DFT results

RPBE predicts that the (0 0 1) face of LaPdSi$_3$ in I4mm, no. 107 has an E$_{ads}$(H) from RPBE of -0.30 eV.

RPBE gives the (11$\bar{2}$0) face of Hf$_6$CoAl$_2$ in P$\bar{6}$2m, no. 189 an E$_{ads}$(H) from RPBE of -1.02 eV.

RPBE predicts that the (1 1 0) face of Fe$_4$Al$_3$ in I4/mmm, no. 139 (slab: large) has an E$_{ads}$(H) from RPBE of -0.39 eV, a CH$_3$ adsorption energy (RPBE) of 0.85 eV and a RPBE adsorption energy of H relative to that of CH$_3$ of -1.24 eV.

RPBE predicts that BaAg$_{12}$ in I4/mmm, no. 139 (remark: relaxed again to a volume 8% larger than its try's) has an E$_{ads}$(H) from RPBE of 0.01 eV, an OH adsorption energy (RPBE) of -0.62 eV and a RPBE adsorption energy of H relative to that of OH of 0.63 eV.

RPBE gives the (1 0 1) face of L10 MnGa in P4/mmm, no. 123 an E$_{ads}$(H) from RPBE of -0.14 eV, an OH adsorption energy (RPBE) of -0.11 eV and a RPBE adsorption energy of H relative to that of OH of -0.04 eV.

RPBE gives the (100) surface of Zr5O2 in C2/c an E$_{ads}$(H) from RPBE of -0.929 eV.

RPBE predicts that the (1 2 1) face of TaPt$_4$ in I4/m, no. 87 has an E$_{ads}$(H) from RPBE of -0.36 eV, an E$_{ads}$(S) from RPBE of -1.758 eV and a RPBE adsorption energy of H relative to that of S of 1.39 eV.

RPBE gives KZnSb in P63/mmc (remark: relaxed again to a volume 10% larger than its try's) an E$_{ads}$(H) from RPBE of 0.60 eV.

RPBE predicts that Nb$_4$CoGe in P4/mcc, no. 124 has an E$_{ads}$(H) from RPBE of -0.94 eV.

RPBE predicts that the (0 0 1) face of ZrMoN in P4/nmm, no. 129 has an E$_{ads}$(H) from RPBE of 0.596 eV.

RPBE gives the (1 2 1) face of Hf$_3$Cu$_4$Si$_4$ in Immm, no. 71 an E$_{ads}$(H) from RPBE of -0.27 eV, a CO adsorption energy (RPBE) of -1.10 eV and a RPBE adsorption energy of H relative to that of CO of 0.83 eV.

RPBE predicts that the (0001) face of Li$_6$Cu$_7$ in R$\bar{3}$m, no. 166 has an E$_{ads}$(H) from RPBE of -0.40 eV, an OH adsorption energy (RPBE) of -2.01 eV and a RPBE adsorption energy of H relative to that of OH of 1.61 eV.

RPBE gives the (10$\bar{1}$4) face of ScTiN$_2$ in R$\bar{3}$m, no. 166 an E$_{ads}$(H) from RPBE of 0.57 eV, an OH adsorption energy (RPBE) of -0.679 eV and a RPBE adsorption energy of H relative to that of OH of 1.25 eV.

RPBE predicts that the (1 1 2) face of Ti$_4$TaAl$_3$ in P4/mmm, no. 123 has an E$_{ads}$(H) from RPBE of -1.07 eV, an OH adsorption energy (RPBE) of -1.962 eV and a RPBE adsorption energy of H relative to that of OH of 0.89 eV.

RPBE gives the (11$\bar{2}$0) face of PdTl in P6$_3$/mmc, no. 194 (remark: relaxed again to a volume 8% larger than its try's) an E$_{ads}$(H) from RPBE of -0.23 eV, an OH adsorption energy (RPBE) of 0.27 eV and a RPBE adsorption energy of H relative to that of OH of -0.50 eV.

RPBE gives the (1 1 1) face of ThPb$_3$ in Pm$\bar{3}$m, no. 221 an E$_{ads}$(H) from RPBE of 0.20 eV, an OH adsorption energy (RPBE) of -1.58 eV and a RPBE adsorption energy of H relative to that of OH of 1.78 eV.